DFT results

r2SCAN+rVV10 predicts that silver beryllium chloride (Ag4BeCl6) in Cc, no. 9 has an electron occupation of the 4d subshell per silver atom of 9.9, an occupied Ag 4d band center relative to the valence band maximum of -2.11 eV, an electron occupation of the 3p subshell per chlorine atom of 5.5 and an occupied Cl 3p band center relative to the valence band maximum of -2.95 eV.
r2SCAN meta-GGA gives OSZr6 in R-3, no. 148 an electron occupation of the 4d subshell per zirconium atom of 3.0, a Zr 4d-band center vs. E_F (occupied states) of -1.74 eV, an electron occupation of the 2p subshell per oxygen atom of 4.8, an O 2p-band center vs. E_F (occupied states) of -7.30 eV, an electron occupation of the 3p subshell per sulfur atom of 4.3 and a S 3p-band center vs. E_F (occupied states) of -6.02 eV.
r2SCAN+U predicts that potassium plutonium hafnium oxide (K2PuHfO6) in Fm-3m, no. 225 has an electron occupation of the 3p subshell per potassium atom of 6.0, an occupied K 3p band center relative to the valence band maximum of -12.06 eV, an electron occupation of the 6d subshell per plutonium atom of 1.6, an occupied Pu 6d band center relative to the valence band maximum of -3.55 eV, an electron occupation of the 5f subshell per plutonium atom of 4.7 and an occupied Pu 5f band center relative to the valence band maximum of -2.36 eV.
r2SCAN+U gives Li5Cr3(PO4)4 in P1 an electron occupation of the 3d subshell per chromium atom of 4.3, an occupied Cr 3d band center relative to the valence band maximum of -2.20 eV, an electron occupation of the 3p subshell per phosphorus atom of 1.1, an occupied P 3p band center relative to the valence band maximum of -7.28 eV, an electron occupation of the 2p subshell per oxygen atom of 5.1 and an occupied O 2p band center relative to the valence band maximum of -5.02 eV.
r2SCAN meta-GGA predicts that Y3ThRu4 intermetallic in R-3m, no. 166 has an electron occupation of the 4d subshell per yttrium atom of 2.0, an Y 4d-band center vs. E_F (occupied states) of -2.01 eV, an electron occupation of the 6d subshell per thorium atom of 2.8, a Th 6d-band center vs. E_F (occupied states) of -2.49 eV, an electron occupation of the 5f subshell per thorium atom of 0.7 and a Th 5f-band center vs. E_F (occupied states) of -1.55 eV.
r2SCAN+rVV10 gives C30H32N6O2 in P-1, no. 2 an electron occupation of the 2p subshell per carbon atom of 2.8, an occupied C 2p band center relative to the valence band maximum of -5.06 eV, an electron occupation of the 1s subshell per hydrogen atom of 0.7, an occupied H 1s band center relative to the valence band maximum of -5.50 eV, an electron occupation of the 2p subshell per oxygen atom of 4.2 and an occupied O 2p band center relative to the valence band maximum of -4.70 eV.
r2SCAN meta-GGA predicts that americium zirconium oxide (AmZr7O16) in P1, no. 1 has an electron occupation of the 6d subshell per americium atom of 1.3, an occupied Am 6d band center relative to the valence band maximum of -3.93 eV, an electron occupation of the 5f subshell per americium atom of 5.8, an occupied Am 5f band center relative to the valence band maximum of -1.00 eV, an electron occupation of the 4d subshell per zirconium atom of 1.7 and an occupied Zr 4d band center relative to the valence band maximum of -3.79 eV.
r2SCAN meta-GGA predicts that barium lanthanum oxide (Ba5LaO6) in C2/m, no. 12 has an electron occupation of the 2p subshell per oxygen atom of 5.2 and an O 2p-band center vs. E_F (occupied states) of -4.12 eV.
r2SCAN+rVV10 predicts that Ba3CaY3Te8 in R-3m has an electron occupation of the 5p subshell per barium atom of 6.0, a Ba 5p-band center vs. E_F (occupied states) of -14.58 eV, an electron occupation of the 4d subshell per yttrium atom of 1.9, an electron occupation of the 5s subshell per tellurium atom of 1.8, a Te 5s-band center vs. E_F (occupied states) of -11.62 eV and an electron occupation of the 5p subshell per tellurium atom of 5.0.
r2SCAN meta-GGA gives ordered BaZn2Sn0.5Si1.5 in P4mm, no. 99 an electron occupation of the 5p subshell per barium atom of 6.0, a Ba 5p-band center vs. E_F (occupied states) of -13.75 eV, an electron occupation of the 3d subshell per zinc atom of 10, a Zn 3d-band center vs. E_F (occupied states) of -7.69 eV, an electron occupation of the 5s subshell per tin atom of 1.6 and a Sn 5s-band center vs. E_F (occupied states) of -7.82 eV.
r2SCAN meta-GGA gives magnesium copper germanide (MgCuGe) in P4/nmm, no. 129 an electron occupation of the 3d subshell per copper atom of 9.7, a Cu 3d-band center vs. E_F (occupied states) of -3.52 eV, an electron occupation of the 4s subshell per germanium atom of 1.7, a Ge 4s-band center vs. E_F (occupied states) of -8.77 eV, an electron occupation of the 4p subshell per germanium atom of 3.9 and a Ge 4p-band center vs. E_F (occupied states) of -2.99 eV.
r2SCAN+rVV10 gives ordered Cs0.75Rb0.25Cl in Cmmm, no. 65 an electron occupation of the 5p subshell per cesium atom of 6.0, an occupied Cs 5p band center relative to the valence band maximum of -5.84 eV, an electron occupation of the 4p subshell per rubidium atom of 6.0, an occupied Rb 4p band center relative to the valence band maximum of -8.37 eV, an electron occupation of the 3p subshell per chlorine atom of 5.8 and an occupied Cl 3p band center relative to the valence band maximum of -0.34 eV.
r2SCAN+U gives CoFLi2O4P in Pnma, no. 62 an electron occupation of the 2p subshell per fluorine atom of 5.8 and an occupied F 2p band center relative to the valence band maximum of -3.86 eV.
r2SCAN meta-GGA predicts that Ba3Zn5Sc2O11 in F-43m has an electron occupation of the 2p subshell per oxygen atom of 5.3 and an occupied O 2p band center relative to the valence band maximum of -2.11 eV.
r2SCAN meta-GGA gives Li2PbS2Se2Si in C2, no. 5 an electron occupation of the 6s subshell per lead atom of 1.9, an occupied Pb 6s band center relative to the valence band maximum of -7.23 eV, an electron occupation of the 6p subshell per lead atom of 1.5, an electron occupation of the 3p subshell per silicon atom of 2.2, an electron occupation of the 4p subshell per selenium atom of 4.8 and an occupied Se 4p band center relative to the valence band maximum of -1.91 eV.
r2SCAN meta-GGA gives ScTiRu2 intermetallic in Fm-3m, no. 225 an electron occupation of the 3d subshell per scandium atom of 1.9, a Sc 3d-band center vs. E_F (occupied states) of -2.09 eV, an electron occupation of the 3d subshell per titanium atom of 2.7, a Ti 3d-band center vs. E_F (occupied states) of -2.00 eV, an electron occupation of the 4d subshell per ruthenium atom of 7.5 and a Ru 4d-band center vs. E_F (occupied states) of -2.09 eV.
r2SCAN meta-GGA gives Ti6Fe5Cu in Immm an electron occupation of the 3d subshell per titanium atom of 2.9, a Ti 3d-band center vs. E_F (occupied states) of -1.97 eV, an electron occupation of the 3d subshell per iron atom of 6.9, a Fe 3d-band center vs. E_F (occupied states) of -1.95 eV, an electron occupation of the 3d subshell per copper atom of 9.6 and a Cu 3d-band center vs. E_F (occupied states) of -3.66 eV.
r2SCAN+U+rVV10 gives thallium vanadium bromide (Tl3VBr6) in P2_1/c, no. 14 an electron occupation of the 6s subshell per thallium atom of 1.9, an occupied Tl 6s band center relative to the valence band maximum of -3.66 eV, an electron occupation of the 6p subshell per thallium atom of 0.8, an electron occupation of the 3d subshell per vanadium atom of 3.4, an occupied V 3d band center relative to the valence band maximum of -1.89 eV and an electron occupation of the 4p subshell per bromine atom of 5.4.
r2SCAN meta-GGA gives CrCu3STe3 in R3m, no. 160 an electron occupation of the 5p subshell per tellurium atom of 4.5, a Te 5p-band center vs. E_F (occupied states) of -2.96 eV, an electron occupation of the 3p subshell per sulfur atom of 4.7 and a S 3p-band center vs. E_F (occupied states) of -4.05 eV.
r2SCAN meta-GGA gives ScZr2Ga2 intermetallic in P4/mbm, no. 127 an electron occupation of the 3d subshell per scandium atom of 1.7, a Sc 3d-band center vs. E_F (occupied states) of -1.20 eV, an electron occupation of the 4d subshell per zirconium atom of 3.1, a Zr 4d-band center vs. E_F (occupied states) of -1.46 eV, an electron occupation of the 4s subshell per gallium atom of 1.1 and a Ga 4s-band center vs. E_F (occupied states) of -6.57 eV.
r2SCAN+rVV10 predicts that AgC2O2 in P2_1/c, no. 14 has an electron occupation of the 4d subshell per silver atom of 9.9, an occupied Ag 4d band center relative to the valence band maximum of -1.91 eV, an electron occupation of the 2p subshell per carbon atom of 2.2, an occupied C 2p band center relative to the valence band maximum of -6.49 eV, an electron occupation of the 2p subshell per oxygen atom of 4.7 and an occupied O 2p band center relative to the valence band maximum of -4.86 eV.
r2SCAN meta-GGA predicts that gadolinium rhenium boride (Gd2Re3B6) in C2/c, no. 15 has an electron occupation of the 2p subshell per boron atom of 2.5 and a B 2p-band center vs. E_F (occupied states) of -4.59 eV.
r2SCAN meta-GGA predicts that As2CoNiS2 in P2_1, no. 4 has an electron occupation of the 3d subshell per nickel atom of 8.7, a Ni 3d-band center vs. E_F (occupied states) of -2.80 eV, an electron occupation of the 3d subshell per cobalt atom of 7.8, a Co 3d-band center vs. E_F (occupied states) of -2.13 eV, an electron occupation of the 4s subshell per arsenic atom of 1.8 and an As 4s-band center vs. E_F (occupied states) of -11.20 eV.
r2SCAN meta-GGA gives Sr2Pt3Zn intermetallic in P6_3/mmc, no. 194 an electron occupation of the 5d subshell per platinum atom of 9.3, a Pt 5d-band center vs. E_F (occupied states) of -3.07 eV, an electron occupation of the 3d subshell per zinc atom of 10 and a Zn 3d-band center vs. E_F (occupied states) of -7.48 eV.